DFT results

| compound | system | method | remark | result |
|---|---|---|---|---|
| (3 OH + 1 H2O) per 4 top Ga atoms on GaN(0001) | reaction Mo(CO)6 → Mo(CO)5* + CO, A = 1.05 nm² per cell | r²SCAN+rVV10 | not checked against measurements; the polar slab has an unscreened field; the slab has a lower form | E(adsorbed products) − E(separated reactants) 0.31 eV; reaction energy from the separated reactants to the separated products 0.50 eV; energy cost of desorbing the volatile by-product 0.19 eV |
| (001)-oriented monoclinic HfO2 with an aminated surface of 3.8 NH2 bridges and 3.8 OH bridges per nm² | reaction O-H* + HfCl4 → O-HfCl3* + HCl at a full inhibitor layer of aniline (bound by aniline + NH2* → C6H6N* + NH3; 3.8 per nm²), A = 1.06 nm² per cell | HSE06-D3(BJ)//r²SCAN+rVV10 | not checked against measurements; the slab has a lower form | reaction energy from the separated reactants to the separated products -0.24 eV |
| bare Cu(111) | reaction [C5H7N2]* + Ru(tmm)(CO)3 → [C5H7N2]Ru(tmm)(CO)2* + CO (Ru(tmm)(CO)3 = tricarbonyl(trimethylenemethane)ruthenium) at a full inhibitor layer of 1,3-dimethylimidazol-2-ylidene (bound by IMe → C5H7N2* + ½ H2; 3.4 per nm²), less one molecule per cell,, 1.48 nm² cell, gas at 10 Pa | transition-state theory on rev-vdW-DF2//r²SCAN+rVV10 | not checked against measurements; from a constrained structure, not a true saddle; the final products' energy is unknown; with estimated vibrations | log10 of the net rate per site in s⁻¹ at 150 °C, ignoring competing reactions -35.9; log10 of the net rate per site in s⁻¹ at 250 °C, ignoring competing reactions -29.3; log10 of the net rate per site in s⁻¹ at 350 °C, ignoring competing reactions -24.7 |
| amorphous-like RuO2 layer on Ru(0001) with 3.8 surface OH per nm² (modelling Ru's native oxide) | reaction O-H* + Mo(NMe2)4 → O-Mo(NMe2)3* + HNMe2 (Mo(NMe2)4 = tetrakis(dimethylamido)molybdenum), A = 1.57 nm² per cell | r²SCAN+rVV10 | this method missed its lab check on barriers; a lower path may exist; one patch of a glass that a learned potential made | transition-state level, with the zero of energy at the separated reactants -3.67 eV |
| bare Mo(110) surface | reaction Ta(NtBu)(NMe2)3 → Ta(NtBu)(NMe2)2* + NMe2* (Ta(NtBu)(NMe2)3 = (tert-butylimido)tris(dimethylamido)tantalum) at a full inhibitor layer of aniline (bound by aniline → C6H6N* + ½ H2; 2.6 per nm²), less one molecule per cell,, A = 1.54 nm² per cell | r²SCAN+rVV10 | not checked against measurements | E(adsorbed products) − E(separated reactants) -1.50 eV |
| bare Ru(0001) surface | reaction Ru(EtCp)2 → C14H17Ru* + H* (by C-H scission; Ru(EtCp)2 = bis(ethylcyclopentadienyl)ruthenium) at a full inhibitor layer of phenol (bound by phenol → C6H5O* + ½ H2; 2.5 per nm²), A = 1.57 nm² per cell | r²SCAN+rVV10 | not checked against measurements; the inhibitors move aside, over an unknown barrier | transition-state level, with the zero of energy at the separated reactants 1.79 eV; activation barrier relative to the adsorbed state 2.75 eV; inhibitor-induced shift in transition-state energy (inhibited minus uninhibited surface, each at its best site) 4.08 eV; E(adsorbed products) − E(separated reactants) 0.94 eV |
| bare W(110) surface | HfCl4 adsorbed on a full inhibitor layer of butylsilane (bound by SiH3(nBu) → SiC4H11* + ½ H2; 4.7 per nm²), 1.48 nm² slab cell, gas phase at 10 Pa | transition-state theory on rev-vdW-DF2//r²SCAN+rVV10 | not checked against measurements; with estimated vibrations | log10 of the equilibrium fractional coverage by the intact molecule at 250 °C, ignoring reactions -10.5 |
| bare TiN(100) | reaction ZrCp(NMe2)3 → Zr(C5H5)(NMe2)2* + NMe2* (ZrCp(NMe2)3 = (cyclopentadienyl)tris(dimethylamido)zirconium), 1.16 nm² cell | rev-vdW-DF2//r²SCAN+rVV10 | r2SCAN+rVV10 missed its lab check on barriers; a higher saddle may lie on the way; a structure isn't fully relaxed; crowded by its periodic images | activation barrier relative to the adsorbed state 0.81 eV; transition-state level, with the zero of energy at the separated reactants -1.13 eV |
| a-Si3N4 with 4.3 NH2/nm² and 4.3 NH/nm² | reaction Ru(tmm)(CO)3 → Ru(tmm)(CO)2* + CO (Ru(tmm)(CO)3 = tricarbonyl(trimethylenemethane)ruthenium) at a full inhibitor layer of phenol (bound by phenol → C6H5O* + H*; 1.7 per nm²), less one molecule per cell,, 1.16 nm² slab cell, gas phase at 10 Pa | transition-state theory on ωB97M-V//r²SCAN+rVV10 | not checked against measurements; its edge-sharing tetrahedra may be unusually reactive; one patch of a glass that a learned potential made; the slab has a lower form; with estimated vibrations | Arrhenius activation energy for desorption of the gaseous product at 250 °C 0.16 eV; log10 of the desorption rate constant of the gaseous product in s⁻¹ at 250 °C 12.7 |
| model of the native oxide film on cobalt, wurtzite CoO(0001) with bridging OH at a surface density of 5.7 nm⁻² | reaction [C6H5N]H* + MoO2Cl2 → [C6H5N]MoOCl2(OH)* at a full inhibitor layer of aniline (bound by aniline + OH* → C6H6N* + H2O; 3.6 per nm²), A = 1.40 nm² per cell | rev-vdW-DF2//r²SCAN+rVV10 | not checked against measurements; other bonds change too; this method nearly closes the oxide's gap | E(adsorbed products) − E(separated reactants) -1.00 eV |
| amorphous MoO3 slab with a surface OH density of 4.1 per nm², modeling the native oxide on molybdenum | H2 adsorbed on a full inhibitor layer of bis(dimethylamino)dimethylsilane (bound by SiMe2(NMe2)2 + H* → SiC4H12N* + C2H7N; 2.0 per nm²), A = 1.46 nm² per cell | r²SCAN+rVV10 | one patch of a glass that a learned potential made | supercell dipole moment change due to adsorption, positive when the positive end points to the vacuum 0.01 e Å; zero-point energy (ZPE) contribution to the adsorption energy 0.06 eV; harmonic adsorption entropy at 250 °C and 1 bar -80 J/(mol K) |
| amorphous SiO2 with 4.1 OH per nm² | reaction CoCp(CO)2 → Co(C5H5)(CO)* + CO (CoCp(CO)2 = dicarbonyl(cyclopentadienyl)cobalt) at a full inhibitor layer of bis(dimethylamino)dimethylsilane (bound by SiMe2(NMe2)2 + H* → SiC4H12N* + C2H7N; 2.1 per nm²), less one molecule per cell,, 1.45 nm² cell | HSE06-D3(BJ)//r²SCAN+rVV10 | not checked against measurements; one patch of a glass that a learned potential made; the reference layer relaxed to a lower form; the slab has a lower form | transition-state level, with the zero of energy at the separated reactants 1.30 eV; activation barrier relative to the adsorbed state 1.99 eV; inhibitor-induced shift in transition-state energy (inhibited minus uninhibited surface, each at its best site) 0.20 eV; E(adsorbed products) − E(separated reactants) 1.21 eV; reaction energy from the separated reactants to the separated products 1.41 eV |
| amorphous Al2O3 with 7.2 OH per nm², carrying the product of O-H* + Ru(acac)2(CO)2 → O-Ru(acac)(CO)2* + Hacac | reaction Ru(acac)(CO)2* + H2 → RuH(CO)2* + Hacac, 2.22 nm² cell, gas at 10 Pa | transition-state theory on ωB97M-V//r²SCAN+rVV10 | not checked against measurements; one patch of a glass that a learned potential made; the slab has a lower form | activation energy of the reaction from the adsorbed state, from the local Arrhenius slope at 250 °C 1.07 eV; log10 of the rate constant from the adsorbed state in s⁻¹ at 250 °C 2.5; decadic logarithm of the reverse reaction rate constant, k in s⁻¹, at 250 °C 5.0; Arrhenius activation energy for desorption of the gaseous product at 250 °C 1.01 eV; log10 of the desorption rate constant of the gaseous product in s⁻¹ at 250 °C 8.7; log10 γ (γ = reaction probability per collision) at 250 °C -5.3 |
| Cu2O(100) with 5.6 bridging OH per nm² (a model of copper's native oxide), carrying the product of O-H* + Mo(NMe2)4 → O-Mo(NMe2)3* + HNMe2 | reaction Mo(NMe2)3* + H2 → MoH(NMe2)2* + HNMe2, 1.43 nm² slab cell, gas phase at 10 Pa | transition-state theory on r²SCAN+rVV10 | not checked against measurements; its electronic state is in doubt | activation energy of the reaction from the adsorbed state, from the local Arrhenius slope at 250 °C 0.91 eV; lg(A/s⁻¹) for the forward reaction of the adsorbed reactant, T = 250 °C 10.1; log10 of the rate constant from the adsorbed state in s⁻¹ at 250 °C 1.3; decadic logarithm of the reverse reaction rate constant, k in s⁻¹, at 250 °C 5.2; log10 γ (γ = reaction probability per collision) at 250 °C -12.3 |
| Si0.5Ge0.5(100):OH,H with OH on Si and H on Ge in each dimer, alternating sides along the row | reaction Ge-H* + Hf(NMe2)4 → Ge-Hf(NMe2)3* + HNMe2 (Hf(NMe2)4 = tetrakis(dimethylamido)hafnium), A = 1.22 nm² per cell | rev-vdW-DF2//r²SCAN+rVV10 | not checked against measurements; one random arrangement of the alloy | E(adsorbed products) − E(separated reactants) -1.24 eV; reaction energy from the separated reactants to the separated products -0.38 eV; E(separated products) − E(separated reactants), with the surface annealed -0.52 eV; energy cost of desorbing the volatile by-product 0.86 eV |
| bare Co(0001) | reaction HfCpCl3 → Hf(C5H5)Cl2* + Cl* (HfCpCl3 = trichloro(cyclopentadienyl)hafnium), 0.84 nm² cell | r²SCAN+rVV10 | - | Hf–Cl separation at the saddle point for the bond that breaks 2.97 Å; lower bound on the magnitude of the imaginary vibrational frequency at the transition state 47 cm^-1; zero-point vibrational energy (ZPVE) correction to the transition-state energy vs separated reactants 0.00 eV |